| crystal | symmetry | system | theory | result |
|---|---|---|---|---|
| tetragonal IrRuLaP2 | P4/nmm | (100) slab, film thickness 8.4 Å | r²SCAN | avg. NN distance rNN 2.461 angstrom; film thickness (nucleus to nucleus) 6.692 angstrom; minimum nearest-neighbour distance 2.284 angstrom |
| RuSb | Pnma | (010) surface, 9.5 Å film | GGA-PBEsol | avg. NN distance rNN 2.589 angstrom; film thickness (nucleus to nucleus) 7.687 angstrom; minimum nearest-neighbour distance 2.556 angstrom |
| tetragonal PtIr3 | I4/mmm | (100) slab, film thickness 3.8 Å | r²SCAN | avg. NN distance rNN 2.585 angstrom; film thickness (nucleus to nucleus) 2.265 angstrom; minimum nearest-neighbour distance 2.572 angstrom |
| SnNiSc | - | film with its surfaces parallel to the (100) planes, approx. thickness 10 Å, Si instead of the outermost Sn | GGA-PBEsol | avg. NN distance rNN 2.512 angstrom; thickness t measured between outermost atomic centres 8.569 angstrom; substituent–host NN distance in the slab 2.290 angstrom |
| tetragonal NiIrSrSb2 | P4/nmm | (100) slab, film thickness 6.8 Å | r²SCAN | avg. NN distance rNN 2.674 angstrom; film thickness (nucleus to nucleus) 5.068 angstrom; minimum nearest-neighbour distance 2.429 angstrom |
| monoclinic AgPt4 | C2/m | (001) slab, film thickness 17.9 Å | r²SCAN | avg. NN distance rNN 2.710 angstrom; film thickness (nucleus to nucleus) 16.51 angstrom; minimum nearest-neighbour distance 2.638 angstrom |
| InPt2Mg | - | film with its surfaces parallel to the (100) planes, film thickness ca. 8 Å, Miller indices {110} in the underlying tetragonal lattice, Al substitution at the outermost In positions | GGA-PBEsol | avg. NN distance rNN 2.675 angstrom; thickness t measured between outermost atomic centres 6.520 angstrom; substituent–host NN distance in the slab 2.569 angstrom |
| Sc2Mn2Ga2C | C2/m | (100) surface, 4.3 Å film | r²SCAN | avg. NN distance rNN 2.255 angstrom; film thickness (nucleus to nucleus) 3.747 angstrom; minimum nearest-neighbour distance 2.001 angstrom |
| monoclinic ordered Sb2S0.5Te2.5 | Cm | two-dimensional structure, 1 ML | HSE06+D3 | avg. NN distance rNN 2.847 angstrom; thickness t measured between outermost atomic centres 7.525 angstrom; lattice constant a 4.180 angstrom; lattice constant b 7.262 angstrom |
| orthorhombic FeHfB4 | Cmmm | (110) slab, film thickness 11.1 Å | r²SCAN | avg. NN distance rNN 1.894 angstrom; film thickness (nucleus to nucleus) 9.827 angstrom; minimum nearest-neighbour distance 1.683 angstrom |
| trigonal K6O2Se | P-31m | (11-20) slab, film thickness 10.3 Å | HSE | avg. NN distance rNN 2.598 angstrom; film thickness (nucleus to nucleus) 9.170 angstrom; minimum nearest-neighbour distance 2.426 angstrom |
| orthorhombic Al3Ta2 | Fdd2 | (100) slab, film thickness 9.1 Å | r²SCAN | avg. NN distance rNN 2.656 angstrom; film thickness (nucleus to nucleus) 8.411 angstrom; minimum nearest-neighbour distance 2.530 angstrom |
| monoclinic ReWS3Se | Cm | two-dimensional structure, 3-layer-thick film | r2SCAN+D3(BJ) | avg. NN distance rNN 2.403 angstrom; thickness t measured between outermost atomic centres 15.98 angstrom; average interlayer spacing 6.306 angstrom |
| monoclinic TiHf3S4Se4 | Cm | two-dimensional structure, 1 ML | HSE06+D3 | avg. NN distance rNN 2.528 angstrom; thickness t measured between outermost atomic centres 3.192 angstrom; lattice constant a 3.633 angstrom; lattice constant b 12.55 angstrom |
| PtNb2S4Se2 | C2/m | sheet, 2 layers | r2SCAN+D3(BJ) | avg. NN distance rNN 2.425 angstrom; thickness t measured between outermost atomic centres 9.510 angstrom; average interlayer spacing 5.982 angstrom |
| K2S3 | Cmc21 | (100) surface, 10.8 Å film | HSE | avg. NN distance rNN 2.497 angstrom; film thickness (nucleus to nucleus) 10.42 angstrom; minimum nearest-neighbour distance 2.053 angstrom |
| LaAu2 | - | (110) film, about 8 Å thick, with Ag for the outermost Au | GGA-PBEsol | avg. NN distance rNN 2.861 angstrom; thickness t measured between outermost atomic centres 7.012 angstrom; substituent–host NN distance in the slab 2.768 angstrom |
| monoclinic ZrHf4S5Se5 | Cm | two-dimensional structure, 1 ML | HSE06+D3 | avg. NN distance rNN 2.578 angstrom; thickness t measured between outermost atomic centres 3.030 angstrom; lattice constant a 3.691 angstrom; lattice constant b 31.94 angstrom |
| BaZrIr | P4/nmm | (100) surface, 11.7 Å film | r²SCAN | avg. NN distance rNN 2.836 angstrom; film thickness (nucleus to nucleus) 9.689 angstrom; minimum nearest-neighbour distance 2.513 angstrom |
| hexagonal LiBC | P63/mmc | (11-20) slab, film thickness 8.2 Å | r²SCAN | avg. NN distance rNN 1.744 angstrom; film thickness (nucleus to nucleus) 7.598 angstrom; minimum nearest-neighbour distance 1.398 angstrom |
| Ga2Al3AsSb4 | Cm | (010) surface, 8.6 Å film | HSE | avg. NN distance rNN 2.570 angstrom; film thickness (nucleus to nucleus) 7.114 angstrom; minimum nearest-neighbour distance 2.427 angstrom |
| tetragonal In5Nb2 | P4/mbm | (100) slab, film thickness 5.0 Å | r²SCAN | avg. NN distance rNN 2.934 angstrom; film thickness (nucleus to nucleus) 5.455 angstrom; minimum nearest-neighbour distance 2.872 angstrom |
| SmOF | R-3m | (0001) surface, 12.8 Å film | GGA-PBEsol | avg. NN distance rNN 2.348 angstrom; film thickness (nucleus to nucleus) 11.04 angstrom; minimum nearest-neighbour distance 2.280 angstrom |
| MnCu3Al4 | P4/mmm | (110) surface, 4.1 Å film | r²SCAN | avg. NN distance rNN 2.508 angstrom; film thickness (nucleus to nucleus) 2.352 angstrom; minimum nearest-neighbour distance 2.445 angstrom |
| Mg2Ga | P63/mmc | (0001) surface, 7.2 Å film | r²SCAN | avg. NN distance rNN 2.939 angstrom; film thickness (nucleus to nucleus) 4.632 angstrom; minimum nearest-neighbour distance 2.939 angstrom |
| LaBiO3 | P21/c | (010) surface, 9.5 Å film | GGA-PBEsol | avg. NN distance rNN 2.253 angstrom; film thickness (nucleus to nucleus) 7.358 angstrom; minimum nearest-neighbour distance 2.094 angstrom |
| orthorhombic CoRu2Mn3As3 | Amm2 | (010) slab, film thickness 22.0 Å | r²SCAN | avg. NN distance rNN 2.458 angstrom; film thickness (nucleus to nucleus) 21.00 angstrom; minimum nearest-neighbour distance 2.334 angstrom |
| ilmenite-type TiSnO3 | - | two-dimensional structure, 1 ML | r2SCAN+rVV10 | avg. NN distance rNN 1.982 angstrom; thickness t measured between outermost atomic centres 4.401 angstrom; lattice constant a 5.056 angstrom |
| CoAu2CuSn4 | P3m1 | (11-20) surface, 4.1 Å film | r²SCAN | avg. NN distance rNN 2.576 angstrom; film thickness (nucleus to nucleus) 2.962 angstrom; minimum nearest-neighbour distance 2.457 angstrom |
| rhombohedral Cd4NaAs3 | R-3m | (11-20) slab, film thickness 11.1 Å | r²SCAN | avg. NN distance rNN 2.712 angstrom; film thickness (nucleus to nucleus) 9.549 angstrom; minimum nearest-neighbour distance 2.590 angstrom |
| hexagonal close-packed Sn | - | (11-20) slab, film thickness 8.4 Å | r²SCAN | avg. NN distance rNN 3.158 angstrom; film thickness (nucleus to nucleus) 6.196 angstrom; minimum nearest-neighbour distance 3.098 angstrom |
| tetragonal Sr2Ba2P2O | I4/mmm | (100) slab, film thickness 12.1 Å | r²SCAN | avg. NN distance rNN 2.766 angstrom; film thickness (nucleus to nucleus) 10.10 angstrom; minimum nearest-neighbour distance 2.438 angstrom |